Within rev-vdW-DF2, Y3C (Immm) is found to have a volume per atom of 25 A^3/atom.
Within r2SCAN, the (010) surface of Sc2Ir3Ge5 (Ibam) is found to have a surface energy per unit area of 1.2 J/m².
Within r2SCAN, Ac3 Rh2 (R-3, no. 148) is found to have a volume per atom of 30 A^3/atom.
praseodymium indate (PrInO3) (Pnma, no. 62) was studied in HSE06 (remark: 4f levels left out), where its calculated E_g (direct) equals 4.24 eV and its calculated E_g^SOC equals 4.24 eV.